First-principles data

a-In–Ga–Zn–O with cation ratio In:Ga:Zn = 2:3:1, O atom (bonded to 1 In and 2 Ga; 2.86 Å from the defect) at interstitial H (charge -1; as a hydroxyl; nearest metals Ga at 2.5 Å, In at 2.6 Å, In at 2.7 Å, In at 3.0 Å and In at 3.2 Å) by HSE06 on r2SCAN geometries (remark: such values missed their lab check; a learned potential made the glass; it may ionize in a larger cell; metals trap two of the electrons, and in HSE06 such forms are almost never as stable as charge +1) → ¹⁷O quadrupole coupling constant (C_Q) 5.53 MHz
amorphous In-Ga-Zn oxide (In:Ga:Zn = 3:2:1), O atom (bonded to 2 In and 1 Ga; 2.81 Å from the defect) at an O vacancy holding one H (charge -1; as H on metal; the missing O was bonded to 1 In and 2 Ga; nearest metals Ga at 1.8 Å, In at 2.4 Å, Ga at 2.8 Å, In at 3.4 Å and Ga at 3.5 Å) by r2SCAN (remark: such values missed their lab check; a learned potential made the glass; it may ionize in a larger cell; metals trap two of the electrons, and in HSE06 such forms are almost never as stable as charge +1) → ¹⁷O quadrupole coupling constant (C_Q) 4.48 MHz, asymmetry parameter η of the electric field gradient tensor 0.45
a-In–Ga–Zn–O with cation ratio In:Ga:Zn = 1:4:1, O atom (bonded to 3 Ga and 1 Zn; 2.85 Å from the defect) at an O vacancy holding two H (charge +2; as one H on metal and a hydroxyl; the missing O was bonded to 1 In, 1 Ga and 1 Zn; nearest metals Ga at 2.1 Å, Zn at 2.2 Å, In at 2.7 Å, Ga at 2.8 Å and Zn at 3.1 Å) by HSE06 on r2SCAN geometries (remark: such values missed their lab check; a learned potential made the glass) → ¹⁷O quadrupole coupling constant (C_Q) 4.13 MHz
amorphous indium zinc oxide with an atomic In:Zn ratio of 2:1, O atom (bonded to 3 In and 1 Zn; 3.10 Å from the defect) at an O vacancy with one H 2.5 Å away (charge -1; as H on metal; the missing O was bonded to 4 In; the metals nearest to the vacant site are In at 1.6 Å, In at 1.9 Å, In at 2.4 Å, In at 2.6 Å and Zn at 3.6 Å) by HSE06 on r2SCAN geometries (remark: such values missed their lab check; a learned potential made the glass; it may ionize in a larger cell; metals trap two of the electrons, and in HSE06 such forms are almost never as stable as charge +1) → ¹⁷O quadrupole coupling constant (C_Q) 4.83 MHz
amorphous In-Ga oxide (In:Ga = 1:5), O atom (bonded to 1 In and 2 Ga; 3.74 Å from the defect) at interstitial H (charge +1; as a hydroxyl; nearest metals Ga at 2.4 Å, Ga at 2.6 Å, Ga at 2.9 Å, Ga at 2.9 Å and In at 3.1 Å) by HSE06 on r2SCAN geometries (remark: such values missed their lab check; a learned potential made the glass; includes a lasting rearrangement of the glass) → ¹⁷O quadrupole coupling constant (C_Q) 5.03 MHz
amorphous gallium zinc oxide with an atomic Ga:Zn ratio of 5:1, O atom (bonded to 3 Ga and 1 Zn; 3.89 Å from the defect) at interstitial H (charge -1; as H on metal; nearest metals Ga at 1.5 Å, Ga at 2.7 Å, Ga at 2.8 Å, Ga at 3.2 Å and Zn at 3.4 Å) by r2SCAN (remark: such values missed their lab check; a learned potential made the glass; usually not the lowest form at this charge; the sign means little, as η is near 1) → ¹⁷O quadrupole coupling constant (C_Q) -2.41 MHz, asymmetry parameter η of the electric field gradient tensor 0.99
a-In–Ga–Zn–O with cation ratio In:Ga:Zn = 1:3:6, O atom (bonded to 2 Ga and 1 Zn at 1.84 to 1.99 Å), defect-free, quenched sample 7 by r2SCAN (remark: such values missed their lab check; a learned potential made the glass) → ¹⁷O quadrupole coupling constant (C_Q) 5.18 MHz, asymmetry parameter η of the electric field gradient tensor 0.23
amorphous In-Ga oxide (In:Ga = 2:1), O atom (bonded to 3 In and 1 Ga; 3.78 Å from the defect) at an O vacancy holding two H (charge 0; as two H on metals; the missing O was bonded to 1 In and 2 Ga; nearest metals Ga at 2.0 Å, Ga at 2.1 Å, In at 2.4 Å, In at 2.9 Å and Ga at 3.6 Å) by HSE06 on r2SCAN geometries (remark: such values missed their lab check; a learned potential made the glass) → ¹⁷O quadrupole coupling constant (C_Q) -2.93 MHz
amorphous indium gallium oxide with an atomic In:Ga ratio of 1:2, O atom (bonded to 3 Ga; 2.85 Å from the defect) at an O vacancy (charge +2; the missing O was bonded to 3 Ga; nearest metals Ga at 2.2 Å, Ga at 2.6 Å, Ga at 2.6 Å, Ga at 3.1 Å and Ga at 3.2 Å) by r2SCAN (remark: such values missed their lab check; a learned potential made the glass; includes a lasting rearrangement of the glass) → ¹⁷O quadrupole coupling constant (C_Q) 5.42 MHz, asymmetry parameter η of the electric field gradient tensor 0.37
amorphous InGaZnO4 of low density (5.24 g/cm³), O atom (bonded to 1 Ga and 2 Zn; 2.98 Å from the defect) at an O vacancy (charge 0; the missing O was bonded to 2 Ga and 1 Zn; nearest metals Ga at 1.3 Å, Ga at 1.5 Å, Zn at 3.1 Å, Ga at 3.9 Å and In at 3.9 Å) by r2SCAN (remark: such values missed their lab check; a learned potential made the glass) → ¹⁷O quadrupole coupling constant (C_Q) 4.67 MHz, asymmetry parameter η of the electric field gradient tensor 0.58
amorphous In-Ga-Zn oxide (In:Ga:Zn = 5:1:3), O atom (bonded to 4 In at 2.06 to 2.36 Å), defect-free, quenched sample 6 by HSE06 on r2SCAN geometries (remark: such values missed their lab check; a learned potential made the glass) → ¹⁷O quadrupole coupling constant (C_Q) 1.67 MHz
amorphous gallium zinc oxide with an atomic Ga:Zn ratio of 1:1, O atom (bonded to 2 Ga and 1 Zn; 3.61 Å from the defect) at interstitial H (charge -1; as a hydroxyl; nearest metals Ga at 2.4 Å, Zn at 2.5 Å, Zn at 2.5 Å, Ga at 2.8 Å and Ga at 3.0 Å) by HSE06 on r2SCAN geometries (remark: such values missed their lab check; a learned potential made the glass; metals trap two of the electrons) → ¹⁷O quadrupole coupling constant (C_Q) 4.45 MHz
In₂O₃ in the amorphous phase, O atom (bonded to 4 In; 3.91 Å from the defect) at interstitial H (charge -1; as H on metal; nearest metals In at 1.9 Å, In at 2.0 Å, In at 2.9 Å, In at 3.3 Å and In at 3.4 Å) by r2SCAN (remark: such values missed their lab check; a learned potential made the glass; the structure isn't a minimum in HSE06; usually not the lowest form at this charge) → ¹⁷O quadrupole coupling constant (C_Q) 2.15 MHz, asymmetry parameter η of the electric field gradient tensor 0.70
amorphous In-Ga-Zn oxide (In:Ga:Zn = 10:1:1), O atom (bonded to 3 In; 3.61 Å from the defect) at an O vacancy (charge +2; the missing O was bonded to 2 In and 1 Ga; nearest metals Ga at 1.3 Å, In at 2.4 Å, In at 2.5 Å, Zn at 2.9 Å and In at 3.3 Å) by r2SCAN (remark: such values missed their lab check; a learned potential made the glass; includes a lasting rearrangement of the glass) → ¹⁷O quadrupole coupling constant (C_Q) 3.56 MHz, asymmetry parameter η of the electric field gradient tensor 0.47
amorphous gallium zinc oxide with an atomic Ga:Zn ratio of 2:1, O atom (bonded to 3 Ga and 1 Zn; 2.76 Å from the defect) at interstitial H (charge +1; as a hydroxyl; nearest metals Ga at 2.4 Å, Ga at 2.5 Å, Zn at 2.5 Å, Ga at 2.6 Å and Ga at 3.4 Å) by LAK on r2SCAN geometries (remark: such values missed their lab check; a learned potential made the glass; includes a lasting rearrangement of the glass) → ¹⁷O quadrupole coupling constant (C_Q) -1.83 MHz
amorphous Ga2O3, O atom (neighbours Ga at 1.85 Å (which has 4 O), Ga at 1.85 Å (4 O), Ga at 1.94 Å (4 O); 2.19 Å from the defect) at an O vacancy holding one H (charge +1; as H on metal; the missing O was bonded to 3 Ga; nearest metals Ga at 1.8 Å, Ga at 2.2 Å, Ga at 2.3 Å, Ga at 3.1 Å and Ga at 3.6 Å) by LAK on r2SCAN geometries (remark: such values missed their lab check; a learned potential made the glass) → ¹⁷O quadrupole coupling constant (C_Q) 5.82 MHz, asymmetry parameter η of the electric field gradient tensor 0.15